{"formula": "tetragonal (P42/nmc) phase of HfO2 doped with Lu on 12.5% of cation sites, with 3.12% of the O sites vacant for charge compensation", "case": "fully relaxed, single Hf28Lu4O62 SQS", "xc": "r2SCAN+rVV10", "ECN of Lu": 7.4, "average bond distance of Lu to its bonded neighbors [Å]": 2.278, "ECN of Hf": 6.8, "average bond distance of Hf to its bonded neighbors [Å]": 2.142, "ECN of O": 3.5, "average bond distance of O to its bonded neighbors [Å]": 2.156}
{"formula": "nonpolar orthorhombic Pbcn polymorph of Hf0.5Zr0.5O2 in which Ga occupies 6.25% of the metal positions and F occupies 3.12% of the anion positions", "case": "fully relaxed, single Hf15Zr15Ga2O62F2 SQS", "xc": "r2SCAN+rVV10", "ECN of Ga": 5.7, "average bond distance of Ga to its bonded neighbors [Å]": 1.985, "ECN of Hf": 5.8, "average bond distance of Hf to its bonded neighbors [Å]": 2.076, "ECN of Zr": 5.7, "average bond distance of Zr to its bonded neighbors [Å]": 2.094}
{"formula": "a free-standing (010) film of 6 cation layers cut from antipolar orthorhombic (Pbca) Hf0.5Zr0.5O2", "case": "indexed on a 10.0 × 5.2 × 5.1 Å cell, Hf and Zr in alternate planes, with 2 H2O taken up on each face per 51 Å² cell", "xc": "r2SCAN+rVV10", "remark": "not checked against measurements; sensitive to the arrangement of H", "average bond length of 2-fold coordinated O at the surface with the lower vacuum level [Å]": 1.99, "average Bader charge of O bonded to 2 cations at the surface with the lower vacuum level [e]": -1.28, "average bond length of 3-fold coordinated O at the surface with the lower vacuum level [Å]": 2.11, "average Bader charge of O bonded to 3 cations at the surface with the lower vacuum level [e]": -1.34, "average cation–OH bond length for OH coordinated to 2 cations on the lower-vacuum-level face [Å]": 2.18, "average partial charge (Bader) on OH attached to 2 cations on the face where the vacuum level is lower [e]": -0.68}
{"formula": "hydroxylated α-cristobalite SiO2(101) with 4.9 single silanols per nm²", "case": "reaction O-Sn(NMe2)3* + H → O-Sn(NMe2)2* + HNMe2 (ligand's removal by a hydrogen atom; following O-H* + Sn(NMe2)4 → O-Sn(NMe2)3* + HNMe2; the grafted Sn is bonded to one O of the surface), surface cell area 1.63 nm²", "xc": "rev-vdW-DF2//r2SCAN+rVV10", "remark": "not checked against measurements; a barrierless path may exist; a lower path may exist", "transition state energy with respect to the isolated reactants [eV]": -0.26, "reverse barrier from the adsorbed products [eV]": 2.63}
{"formula": "bare Ir(111) slab", "case": "surface Ir atom (bonded to 9 Ir, and to O of the adsorbate; 0.1 Å above the adsorbate-free surface's top heavy atom; one of 2 alike) beside intact adsorbed O2, adsorption density 0.98 nm⁻²", "xc": "RPBE ΔSCF on r2SCAN+rVV10 geometries", "Fermi-referenced Ir 4f7/2 XPS binding energy calibrated to a single measured peak [eV]": 60.83, "Ir 4f7/2 core-level shift with respect to the substrate line [eV]": 0.03}
{"formula": "gas-phase reaction e + Ta(SH)3 → SH⁺ + Ta(SH)2 + 2e", "xc": "r2SCAN-D4//ωB97X-D3(BJ)", "remark": "not checked against measurements; a ground state's spin is unsure; the neutral has a lower form", "thermodynamic threshold energy at 0 K [eV]": 14.25}
{"formula": "(O2)_i in a-InZnO (In:Zn = 1:3)", "case": "ε_F at the CBM, chemical potential taken from O2 gas", "xc": "r²SCAN", "remark": "a learned potential made the glass; not checked against measurements, and a related check on crystals missed; without dispersion", "formation energy SD over void-adjacent sites (net charge 0) [eV]": 0.42, "formation energy SD over void-adjacent sites (net charge -1) [eV]": 0.34, "formation energy SD over void-adjacent sites (net charge -2) [eV]": 0.24}
{"formula": "unimolecular decomposition CClBrI⁻ → I⁻ + CClBr in vacuum", "xc": "ωB97M-V//ωB97X-D3(BJ)", "remark": "not checked against measurements", "D(0 K) [eV]": 0.88}
{"formula": "(2×1)-reconstructed Si(100) surface with each dimer atom capped by one Cl", "case": "C atom (in C2H4; bonded to 2 H and C, and to Si of the surface; one of 2 alike) of reacted C2H4 (inserted into a surface Si-Si bond), adsorption density 0.85 nm⁻²", "xc": "r2SCAN+rVV10", "remark": "other products may be lower", "shortest C–H bond length [Å]": 1.09, "longest C–H bond [Å]": 1.10, "interatomic distance between bonded C atoms [Å]": 1.51, "carbon–silicon bond distance to the surface [Å]": 1.87, "z − z(top heavy atom of the adsorbate-free surface) [Å]": -0.3}
{"formula": "gaseous SnMe3(CH2Ph)", "xc": "PBE0-D3(BJ)", "minimum Sn-C distance from the central atom to a ligand [Å]": 2.146, "longest center-to-ligand Sn-C distance [Å]": 2.177, "IAO net atomic charge on the central tin atom [e]": 1.18, "Q_Bader of the central Sn [e]": 1.60}
{"formula": "reactant complex of the gas-phase oxidative addition Rh(C2H4)(acac) + SiH2Cl2 → Rh(SiH2Cl)(C2H4)(acac)Cl", "case": "singlet; acac: acetylacetonate", "xc": "ωB97M-V//ωB97X-D3(BJ)", "remark": "not checked against measurements", "relative enthalpy at 298 K (vs. separated reactants) [kJ/mol]": -171.6}
{"formula": "gaseous InFI2⁺", "case": "doublet, cation of: fluorodiiodoindium", "xc": "ωB97X-D3(BJ)", "harmonic frequency 1 of 6 (lowest to highest) [cm-1]": 75, "harmonic frequency 2 of 6 (lowest to highest) [cm-1]": 91, "harmonic frequency 3 of 6 (lowest to highest) [cm-1]": 96, "harmonic frequency 4 of 6 (lowest to highest) [cm-1]": 170, "harmonic frequency 5 of 6 (lowest to highest) [cm-1]": 229, "harmonic frequency 6 of 6 (lowest to highest) [cm-1]": 684}
{"formula": "polar orthorhombic (Pca21) HfO2 with Al on 6.25% of the cation sites and compensating vacancies on 1.56% of the O sites", "case": "ε_xx = ε_yy = +1% referred to the polar phase's (111) plane, this phase's own lowest-energy orientation, one SQS realization, Hf30Al2O63", "xc": "r²SCAN", "remark": "not checked against measurements", "energy difference from the polar Pca2_1 film, E − E_film(Pca2_1) [meV per formula unit]": 0.0}
{"formula": "prereaction complex for gas-phase formation of BCl2NHN(CH3)2 and HCl from BCl3 and (CH3)2NNH2 by protonolysis", "case": "singlet state", "xc": "ωB97X-D3(BJ)", "separation of the hydrogen and chlorine atoms between which the reaction forms a bond [Å]": 2.43, "Mayer bond order of the H–Cl bond formed in the reaction": 0.06}
{"formula": "InAs", "case": "Ni atom occupying an In lattice site, using elemental reference phases for the atomic chemical potentials", "xc": "rev-vdW-DF2 with HSE06 band edges", "remark": "not checked against measurements", "defect formation energy at mid-gap [eV]": 1.39, "thermodynamically stable charge state at E_F = E_VBM + E_g/2 [e]": 0.00}
{"formula": "wurtzite AlN alloyed with Sc at 8.33% of the cation sites", "case": "(0001) thin film under +2% biaxial strain, one quasirandom Al44Sc4N48 supercell, monodomain state", "xc": "GGA-PBEsol", "remark": "not checked against measurements", "piezoelectric charge constant d33,f of a clamped film, perpendicular to the film plane [pm/V]": 9.56}
{"formula": "AlMe2Cl adsorbed on Ru(0001), with a quarter layer of O in hcp hollows (2×2)", "case": "molecular adsorption, coverage 0.99 nm⁻²", "xc": "r2SCAN+rVV10", "deformation energy of the surface [eV]": 0.18, "deformation energy of the adsorbate [eV]": 0.70, "interaction energy of the deformed adsorbate and surface [eV]": -3.20, "change in nonlocal dispersion energy on adsorption [eV]": -0.50}
{"formula": "P21/c ZrO2 with 6.25% of the cations replaced by Ga, charge-balanced by O vacancies at 1.56% site concentration", "case": "ε_xx = ε_yy = +3% referred to the polar phase's (001) plane, this phase's own lowest-energy orientation, one SQS realization, Zr30Ga2O63", "xc": "GGA-PBEsol", "remark": "not checked against measurements", "ε_r^S (static, mean)": 20.6, "low-frequency clamped dielectric constant normal to the film, long and twofold axes in-plane": 22.5, "mean optical dielectric constant": 5.20, "smallest eigenvalue of the static ε_r tensor at zero strain change": 17.7, "intermediate principal value of the clamped static dielectric tensor": 21.2, "largest eigenvalue of the static dielectric tensor at fixed strain": 22.8}
{"formula": "the reaction CH2CC* → CHCC* + H* on Rh(211)", "xc": "rev-vdW-DF2", "r(C···H) of the scissile bond in the transition structure [Å]": 1.55, "magnitude of the imaginary frequency at the transition state in the rigid-slab approximation [cm-1]": 794, "Bader charge on the adsorbate in the transition state (net) [e]": -0.53, "zero-point energy contribution to the forward activation barrier [eV]": -0.17}
{"formula": "c-In2O3", "case": "C atom occupying an O lattice site", "xc": "HSE", "remark": "a further charge may be stable", "maximum stable charge state [e]": 4, "lowest stable net charge [e]": 0.00}
{"formula": "the gas-phase dissociation ZnClI → ZnI + Cl", "xc": "PBE0-D3(BJ)//ωB97X-D3(BJ)", "remark": "not checked against measurements", "bond dissociation energy at 0 K [eV]": 4.24}
{"formula": "perovskite-type SrZrO3 in which barium replaces 2 of the strontium atoms in 8 formula units", "case": "P21/m, one SQS, σ_ij = 0", "xc": "r2SCAN+rVV10", "remark": "not checked against measurements", "ECoN(Sr)": 8.4, "maximum strontium offset with respect to its site in the ideal structure [Å]": 0.16, "average length of the bonds to zirconium [Å]": 2.097, "shortest Zr–X bond (X = any bonded atom) [Å]": 2.079, "ECoN(Zr)": 6, "maximum zirconium offset with respect to its site in the ideal structure [Å]": 0.04}
{"formula": "van der Waals stack of two oppositely oriented HfSe2 monolayers in the AbC AcB arrangement", "case": "stacking listed bottom to top, anions in uppercase, under an out-of-plane electric field D/ε0, positive pointing up, fixed atomic positions, step = top minus bottom vacuum potential, excluding the drop of the applied field itself", "xc": "rev-vdW-DF2", "remark": "not checked against measurements", "potential jump in a 2 V/nm applied perpendicular field [mV]": 2194.7}
{"formula": "wurtzite ZnO alloyed with Cd at 4.17% of the cation sites", "case": "stress-free, single Zn46Cd2O48 special quasirandom structure, lowest-barrier path found without constraints for polarization reversal in 48 formula units", "xc": "r2SCAN+rVV10", "remark": "not checked against measurements", "polarisation switching barrier [meV per formula unit]": 64.5}
{"formula": "polar orthorhombic (Pca21) ZrO2 with Sr on 3.12% of the cation sites and compensating vacancies on 1.56% of the O sites", "case": "(111) film, equibiaxial strain +1%, one SQS realization (Zr31SrO63), lowest unconstrained path found for polarization switching in 32 f.u.", "xc": "GGA-PBEsol", "remark": "not checked against measurements", "polarisation switching barrier [meV per formula unit]": 23.4}
{"formula": "a-Si3N4 with an areal density of 4.3 per nm² for NH2 and 4.3 per nm² for NH", "case": "reaction [CH2O3S]H* + RuO4 → [CH2O3S]ORuO2(OH)* at a full inhibitor layer of methanesulfonic acid (bound by MeSO3H + NH2* → CH3SO3* + NH3; 3.4 per nm²), less one molecule per cell,, surface cell area 1.16 nm², p = 10 Pa", "xc": "transition-state theory on rev-vdW-DF2//r2SCAN+rVV10", "remark": "not checked against measurements; an unconfirmed saddle; its edge-sharing tetrahedra may be unusually reactive; one patch of a glass that a learned potential made; the slab has a lower form; with estimated vibrations", "Arrhenius activation energy of the surface reaction starting from the adsorbed state at 250 °C [eV]": 1.22, "log10 of the rate constant from the adsorbed state in s⁻¹ at 250 °C": -0.2, "lg(k_rev/s⁻¹), T = 250 °C": -0.6, "decadic logarithm of the reaction probability per incident molecule at 250 °C": -11.3}
{"formula": "ZnO", "case": "Zr atom occupying a Zn lattice site, most favourable atomic arrangement for each defect charge", "xc": "HSE", "remark": "not checked against measurements", "minimum eigenvalue of the elastic dipole tensor P(q = +2), electron chemical potential at the VBM (positive for a defect that expands the host) [eV]": 7.8, "median eigenvalue of P_ij for q = +2 and E_F = E_v (positive = lattice expansion) [eV]": 13.3, "most positive principal value of the elastic dipole tensor for charge state +2, Fermi level pinned at the VBM (positive for an expansive defect) [eV]": 13.3}
{"formula": "AlN(10-10), with one NH2 on each top Al and one H on each top N", "case": "band of the Al-N stretch of NH2 bonded to Al (mixed with the motion of the slab's own bonds; one mode per cell), 0.9 nm² cell", "xc": "r2SCAN+rVV10", "average bond length for the stretching mode [Å]": 1.829, "longitudinal interatomic force constant (Cartesian IFC) of the bond [eV/Å²]": 15.5, "share of the assigned vibration in the band [%]": 59}
{"formula": "the gas-phase ion-pair formation e⁻ + AsH2(OH) → AsH(OH)⁺ + H⁻ + e⁻", "xc": "CCSD(T)//ωB97X-D3(BJ)", "remark": "not checked against measurements", "thermodynamic threshold energy at 0 K [eV]": 10.48}
{"formula": "rhombohedral LaAlO3", "sg": "R-3c, rhombohedral", "case": "defect pair of a H interstitial and a H interstitial, most favourable atomic arrangement for each defect charge", "xc": "r²SCAN", "remark": "rough, as the host's stress is far from linear; not checked against measurements", "relaxation volume in charge state 0 [Å³]": 7.9, "strain derivative of the formation energy in charge state 0 under tensile biaxial strain in the (001) plane [meV/%]": -84, "lowest slope of formation energy vs. tensile strain among defect orientations, uniaxial stress along [100], charge 0 [meV/%]": -78, "highest slope of formation energy vs. tensile strain among defect orientations, uniaxial stress along [100], charge 0 [meV/%]": 28}
{"formula": "the reaction Mo(CO)(NO)* → Mo(CO)* + NO* on Mo(321)", "xc": "optB88-vdW//rev-vdW-DF2", "remark": "the same calculation in rev-vdW-DF2 missed its lab check", "activation energy from the adsorbed reactant [eV]": 0.70}
{"formula": "gas-phase reaction SiCpMe3 → SiCpMe2 + Me", "xc": "ωB97M-V//PBE0-D3(BJ)", "bond dissociation enthalpy at 298 K [kJ/mol]": 395.1, "reaction Gibbs free energy at 298 K and 1 bar [kJ/mol]": 345, "reaction Gibbs free energy at 500 K and 1 bar [kJ/mol]": 310, "reaction Gibbs free energy at 700 K and 1 bar [kJ/mol]": 276}